Computed values

* gas-phase ion-pair formation e⁻ + Ni(MeCp)2 → Ni(MeCp)⁺ + MeCp⁻ + e⁻: ωB97M-V//ωB97X-D3(BJ) (remark: not checked against measurements; a ground state's spin is unsure) thermochemical threshold energy at 0 K 8.52 eV
* gas-phase electron-impact dissociative ionization TiS + e⁻ → S⁺ + Ti + 2e⁻: CCSD(T)//ωB97X-D3(BJ) (remark: not checked against measurements; some of this molecule's thresholds have a large triples correction; a ground state's spin is unsure) thermochemical threshold energy at 0 K 14.81 eV
* the gas-phase dissociative ionization e⁻ + AlFCl2 → AlFCl + Cl⁺ + 2 e⁻: r2SCAN-D4//ωB97X-D3(BJ) (remark: not checked against measurements) thermochemical threshold energy at 0 K 17.91 eV
* the gas-phase dissociative ionization e⁻ + Si(NMe2)(OEt) → Si(NMe2) + OEt⁺ (rearranged) + 2 e⁻: B2GP-PLYP-D3(BJ)//ωB97X-D3(BJ) (remark: not checked against measurements) thermochemical threshold energy at 0 K 10.85 eV
* the gas-phase dissociative electron attachment e⁻ + CF3OH → CF3O + H⁻, parent molecule: trifluoromethanol: r2SCAN-D4//ωB97X-D3(BJ) (remark: not checked against measurements) thermochemical threshold energy at 0 K 4.13 eV
* dissociative attachment process e + CF$_{3}$COF → F + CF$_{3}$CO⁻ in the gas phase, parent molecule: trifluoroacetyl fluoride: PBE0-D3(BJ)//ωB97X-D3(BJ) (remark: not checked against measurements) thermochemical threshold energy at 0 K 3.66 eV
* the gas-phase dissociative electron attachment e⁻ + TaCl3(NMe2) → TaCl2(NMe2) + Cl⁻: r2SCAN-D4//ωB97X-D3(BJ) (remark: not checked against measurements; a ground state's spin is unsure) thermochemical threshold energy at 0 K 1.11 eV
* the gas-phase dissociative electron attachment e⁻ + CClBrI2 → CClI2 + Br⁻: B2GP-PLYP-D3(BJ)//ωB97X-D3(BJ) (remark: not checked against measurements) thermochemical threshold energy at 0 K -1.03 eV
* the gas-phase dissociative ionization e⁻ + SiPh(OMe) → Si(OMe) + Ph⁺ + 2 e⁻: ωB97M-V//ωB97X-D3(BJ) (remark: not checked against measurements) thermochemical threshold energy at 0 K 11.83 eV
* gas-phase dissociative electron attachment e⁻ + LaH(vinyl)2 → La(vinyl)2 + H⁻: PBE0-D3(BJ)//ωB97X-D3(BJ) (remark: not checked against measurements) thermochemical threshold energy at 0 K 2.26 eV
* POF⁺ + O + 2e⁻ channel in electron ionization of gaseous PO$_{2}$F: PBE0-D3(BJ)//ωB97X-D3(BJ) (remark: not checked against measurements) thermochemical threshold energy at 0 K 16.45 eV
* SiH$_{3}$⁻ + SeCl fragmentation channel in DEA to gaseous Se(SiH$_{3}$)Cl: r2SCAN-D4//ωB97X-D3(BJ) (remark: not checked against measurements) thermochemical threshold energy at 0 K 1.58 eV
* reaction MgH(NH$_{2}$)(g) + e⁻ → Mg(NH$_{2}$)(g) + H⁻(g): CCSD(T)//ωB97X-D3(BJ) (remark: not checked against measurements) thermochemical threshold energy at 0 K 2.27 eV
* the gas-phase dissociative electron attachment e⁻ + CoCl2(NH3) → CoCl(NH3)⁻ + Cl: ωB97M-V//ωB97X-D3(BJ) (remark: not checked against measurements; a ground state's spin is unsure) thermochemical threshold energy at 0 K 3.39 eV
* reaction SiF$_{3}$(NCO)(g) + e⁻ → SiF$_{3}$⁺(g) + NCO(g) + 2e⁻: B2GP-PLYP-D3(BJ)//ωB97X-D3(BJ) (remark: not checked against measurements) thermochemical threshold energy at 0 K 14.66 eV
* gas-phase dissociative ionization e⁻ + Si(NMe2)3(OiPr) → Si(NMe2)3⁺ + OiPr + 2 e⁻: r2SCAN-D4//ωB97X-D3(BJ) (remark: not checked against measurements) thermochemical threshold energy at 0 K 9.91 eV
* gas-phase dissociative electron attachment e⁻ + InMe2(Me-amd) → InMe(Me-amd)⁻ + CH3, Me-amd: N,N'-dimethylacetamidinato: r2SCAN-D4//ωB97X-D3(BJ) (remark: not checked against measurements) thermochemical threshold energy at 0 K 1.32 eV
* Fe(CO)$_{3}$⁻ formation through loss of neutral N$_{2}$ in DEA to gaseous Fe(CO)$_{3}$(N$_{2}$): B2GP-PLYP-D3(BJ)//ωB97X-D3(BJ) (remark: not checked against measurements; spin-contaminated; a ground state's spin is unsure) thermochemical threshold energy at 0 K -1.13 eV
* gas-phase dissociative ionization e⁻ + OiPr → Me2CO + H⁺ + 2 e⁻, parent molecule: isopropoxyl radical: ωB97M-V//ωB97X-D3(BJ) (remark: not checked against measurements) thermochemical threshold energy at 0 K 13.91 eV
* the gas-phase dissociative electron attachment e⁻ + W(OMe)3 → W(OMe)2⁻ + OCH3: PBE0-D3(BJ)//ωB97X-D3(BJ) (remark: not checked against measurements) thermochemical threshold energy at 0 K 3.49 eV
* CHBr$_{2}$⁺ + F + 2e⁻ channel in electron ionization of gaseous CHFBr$_{2}$: ωB97M-V//ωB97X-D3(BJ) thermochemical threshold energy at 0 K 12.68 eV
* gas-phase dissociative ionization e⁻ + CuCl(thf) → CuCl + THF⁺ + 2 e⁻, thf: tetrahydrofuran: PBE0-D3(BJ)//ωB97X-D3(BJ) (remark: not checked against measurements) thermochemical threshold energy at 0 K 10.46 eV
* dissociative attachment process e + GeFCl → F + GeCl⁻ in the gas phase: r2SCAN-D4//ωB97X-D3(BJ) (remark: not checked against measurements) thermochemical threshold energy at 0 K 4.05 eV
* electron-induced heterolysis GaO(OH) → GaO⁺ + OH⁻ in the gas phase: B2GP-PLYP-D3(BJ)//ωB97X-D3(BJ) (remark: not checked against measurements) thermochemical threshold energy at 0 K 12.08 eV